DFT results

formula  symmetry  case  functional  remark  result
pyrochlore La2Hf2O7  Fd-3m  interstitial He  r2SCAN meta-GGA  in a cell of 22 atoms  He–host binding energy for a single guest atom -0.92 eV; lattice volume expansion due to a single helium interstitial 2.5 Å^3
MnNb2O3(1 0 0) slab  P4/mmm, no. 123  -  DFT (PBEsol)  -  γ_surf 1.35 J m⁻²
RuIr2Zn9(10-12) slab  P-3m1, no. 164  -  r2SCAN meta-GGA  -  work function 4.05 eV
RbPbF3  Pnma  -  HSE06 hybrid DFT  -  V/N 21.2 Å^3/atom
BeMoN2  P63mc, no. 186  -  r2SCAN meta-GGA  -  E_form -0.91 eV/atom
V2B5  C2/m  no spin  r2SCAN meta-GGA  -  density ρ 4.85 g/cm3; cohesive energy of the solid 6.36 eV/atom; N(E_F) 0.383 per eV per atom
Li2HgCl4  Imma, no. 74  -  r2SCAN+rVV10  -  V/N 21.6 Å^3/atom
Mn2Fe2BSb2  I4/m, no. 87  -  r2SCAN meta-GGA  -  magnetic moment per atom 1.52 μB per atom